| crystal | symmetry | method | average DOS within approximately ±0.4 eV of the Fermi level [states/eV per atom] |
|---|---|---|---|
| Sn5Ge11 | Cm | DFT-PBEsol | 0.112 |